Computed values

F8 In2 Mg1 in #12 was studied in HSE06 hybrid DFT, where its electronic contribution to the dielectric constant equals 2.22, its RI equals 1.49, its birefringence δ equals 0.049, its reflectance R (hν < Eg) equals 0.039 and its electronic polarizability αe equals 9.37 Å³ per formula unit.
Within r2SCAN and HSE06, B1 Ba1 Cu1 Nd1 O5 in #100 is found to have an electronic contribution to the dielectric constant of 4.03, a lattice contribution to the permittivity ε_latt of 11.1, a RI of 2.01, a birefringence δ of 0.139, a reflectance R (hν < Eg) of 0.112 and an electronic polarizability αe of 13.7 Å³ per formula unit.
Cs2TlTaO4 in Imm2 was studied in r2SCAN meta-GGA, where its ΔHf equals -2.23 eV per atom.
Ca1 Cu2 O4 in #53 (at 300 kelvin) was studied in r2SCAN meta-GGA, where its frequency at which the normalised accumulated lattice thermal conductivity for 100 nm crystallites reaches 50% equals 96 cm^-1 and its frequency at which the normalised accumulated lattice thermal conductivity for 100 nm crystallites reaches 90% equals 259 cm^-1.
Within r2SCAN meta-GGA, Ga1 Ir1 Th1 in #189 is found to have a mean on-site interatomic force constant (IFC) for Th of 134 N/m, a mean on-site interatomic force constant (IFC) for Ir of 105 N/m and a mean on-site interatomic force constant (IFC) for Ga of 98 N/m.
Within r2SCAN meta-GGA, Pd4 Sb4 Ti1 Zr2 in #121 is found to have a vibrational free energy F_vib at T = 50 K of 28 meV/atom, a vibrational free energy F_vib at T = 100 K of 24 meV/atom, a vibrational free energy F_vib at T = 200 K of 4 meV/atom, a vibrational free energy F_vib at T = 298 K of -27 meV/atom, a vibrational free energy F_vib at T = 600 K of -167 meV/atom and a vibrational free energy F_vib at T = 1000 K of -411 meV/atom.
MnFeGaO4 in Imma (at 600 K) was studied in r2SCAN+U, where its grain-interior phonon thermal conductivity parallel to a at 100 nm grain size equals 4.7 W m-1 K-1, its κL along b in a single 100 nm grain equals 4.6 W m-1 K-1 and its single-grain lattice thermal conductivity κl (c axis, 100 nm grain) equals 4.6 W m-1 K-1.
Within HSE06 + spin-orbit coupling, electrons in Sr2NbO3N in Cmcm is found to have a Seebeck coefficient at 900 K and a carrier concentration of 1e+18 cm⁻³ of -575 μV/K, a Seebeck coefficient at 900 K and a carrier concentration of 1e+19 cm⁻³ of -376 μV/K and a Seebeck coefficient at 900 K and a carrier concentration of 1e+20 cm⁻³ of -180 μV/K.
Within r2SCAN meta-GGA, Er3 Ga1 S6 in #36 is found to have a largest ωLO among the polar modes of 387 cm^-1.
Within r2SCAN meta-GGA, chalcopyrite silver aluminium selenide (remark: signs depend on the cell's orientation) is found to have a clamped-ion electro-optic coefficient r41 of -1.30 pm/V and a clamped-ion electro-optic coefficient r63 of -1.23 pm/V.
Within r2SCAN and r2SCAN+rVV10, Ag2 Ba1 S3 Se1 Sn1 in #1 is found to have a largest ωLO among the polar modes of 367 cm^-1.
La1 Mn2 N1 Si1 in #63 (at 300 kelvin) was studied in r2SCAN meta-GGA, where its frequency at which the normalised accumulated lattice thermal conductivity for 100 nm crystallites reaches 50% equals 88 cm^-1 and its frequency at which the normalised accumulated lattice thermal conductivity for 100 nm crystallites reaches 90% equals 201 cm^-1.
Within r2SCAN+rVV10 and r2SCAN, As2 Ga1 K2 Na1 in #72 is found to have a vibrational frequency with the highest IR intensity of 181 cm^-1, an integrated intensity of the strongest infrared absorption band of 470 km/mol, a total intensity of the IR-active modes of 1083 km/mol and a largest ωLO among the polar modes of 233 cm^-1.
Ba1 Cr2 Mg1 O8 in #164 was studied in r2SCAN meta-GGA, where its largest ωLO among the polar modes equals 1030 cm^-1.
Within r2SCAN meta-GGA, Al1 C1 Mn3 in #221 is found to have a vibrational free energy F_vib at T = 50 K of 54 meV/atom, a vibrational free energy F_vib at T = 100 K of 52 meV/atom, a vibrational free energy F_vib at T = 200 K of 40 meV/atom, a vibrational free energy F_vib at T = 298 K of 20 meV/atom, a vibrational free energy F_vib at T = 600 K of -80 meV/atom and a vibrational free energy F_vib at T = 1000 K of -270 meV/atom.
Within r2SCAN+rVV10, B2 Ba3 S6 in #15 is found to have a wavenumber shift per unit pressure of the highest-lying mode of 6.2 cm-1/GPa, a Grueneisen coefficient of the highest-lying vibrational mode of 0.26, a minimum mode Grüneisen parameter for frequencies at or above 50 cm-1 of -0.3 and a B0 of 37 GPa.